First-principles data

* MoWPt4Co2 (#38), 1/1 SL: SevenNet-l3i5 (machine-learned potential) heat of formation -0.26 eV/atom
* BaSrAu3Al4As (P-4m2), 2 + 2 superlattice: PET-OMat-S (machine-learned potential) heat of formation -0.61 eV/atom
* Pb3SnSeSTe2 (Cm), 1 + 1 superlattice: GGA-PBEsol heat of formation -0.41 eV/atom
* CaMgPb2P4 (#82), 1/1 SL: r²SCAN heat of formation -0.27 eV/atom
* MnCoN2 (#115), 4/4 SL: optB86b-vdW (remark: doubtful: it includes the strain energy of another functional's geometry) heat of formation -0.30 eV/atom
* Sr2GaNbO6 (#225): N12 heat of formation -2.68 eV/atom
* Sr2MgH6 (#164): HSE heat of formation -0.48 eV/atom
* TiW2N (P4/nmm): HSE (remark: doubtful: the cell isn't fully relaxed) heat of formation -0.74 eV/atom
* InAlSe3 (#160): rev-vdW-DF2 heat of formation -0.65 eV/atom
* NbSiAs (P4/nmm): PET-OMat-S (machine-learned potential) heat of formation -0.59 eV/atom
* LaZnSi (I41md): WC (remark: doubtful: it includes the strain energy of another functional's geometry) heat of formation -0.62 eV/atom
* Ga2VPO8 (#81), 2/2 SL: r²SCAN heat of formation -2.32 eV/atom
* KRbEu2O4 (#10), 1/1 SL: r²SCAN heat of formation -2.60 eV/atom
* Hf4C3S (#65): r²SCAN heat of formation -1.24 eV/atom
* Fe3Ni (#12): PET-OMat-S (machine-learned potential) heat of formation 0.05 eV/atom
* Ti2CoRhCu2 (#38), 1/1 SL: r²SCAN heat of formation -0.35 eV/atom